Calculated properties

* O interstitial at the coincidence interface between tetragonal MoSi2(110) and Ta-terminated TaN(0001) (WC structure), 1 solute per 0.71 nm², 4:9 surface unit cell match, twist angle 0.1°, TaN strain 2.8% and 2.5%: r²SCAN (remark: not checked against measurements; an idealized interface, with no sites tried inside the TaN; the host has moments that may be an artifact; the conductor would break within itself first) free-surface segregation energy from an interstitial site in bulk MoSi2 (negative if bound) (solute on the MoSi2 fracture surface) -4.77 eV
* interstitial C at the coincidence interface of tetragonal MoSi2(110) with Ti-terminated TiN(111), one solute atom per 0.71 nm², matched at 4:9 surface cells, rotated by 0.1°, TiN strained by 0.9% and 0.6%: r²SCAN (remark: not checked against measurements; an idealized interface, with no sites tried inside the TiN; the conductor would break within itself first) free-surface segregation energy from an interstitial site in bulk MoSi2 (negative if bound) (solute on the TiN fracture surface) -4.56 eV
* interstitial O at the coincidence interface of tetragonal MoSi2(110) with Ti(0001), one solute per 0.71 nm² of interface, lattice-matched at 4:9 surface cells with a 0.1° twist, mismatch strain of 2.8% and 2.5% taken up by Ti: r²SCAN (remark: not checked against measurements; an idealized interface, with no sites tried inside the Ti; the conductor would break within itself first) free-surface segregation energy from an interstitial site in bulk MoSi2 (negative if bound) (solute on the MoSi2 fracture surface) -4.77 eV
* interstitial O at the coincidence interface of tetragonal MoSi2(110) with Ru(0001), one solute per 1.24 nm² of interface, lattice-matched at 7:19 surface cells with a 4.2° twist, mismatch strain of 1.6% and 1.3% taken up by Ru: r²SCAN (remark: not checked against measurements; an idealized interface, with no sites tried inside the Ru; the conductor would break within itself first) free-surface segregation energy from an interstitial site in bulk MoSi2 (negative if bound) (solute on the Ru fracture surface) -4.44 eV
* interstitial H at the coincidence interface of tetragonal MoSi2(110) with β-Si3N4(0001), one solute atom per 0.53 nm², matched at 3:1 surface cells, rotated by 29.9°, Si3N4 strained by 3.1% and 2.8%: r²SCAN (remark: not checked against measurements; an idealized interface, with no sites tried inside the Si3N4; may not be fully relaxed; the fracture surfaces are metastable) free-surface segregation energy from an interstitial site in bulk MoSi2 (negative if bound) (solute on the MoSi2 fracture surface) -1.48 eV
* interstitial N at the coincidence interface of tetragonal MoSi2(110) with bcc Ta(110), one solute per 1.06 nm² of interface, lattice-matched at 3:7 surface cells with a 24.7° twist, mismatch strain of 1.4% and -3.1% taken up by Ta: r²SCAN (remark: not checked against measurements; an idealized interface, with no sites tried inside the Ta; the conductor would break within itself first) free-surface segregation energy from an interstitial site in bulk MoSi2 (negative if bound) (solute on the MoSi2 fracture surface) -4.64 eV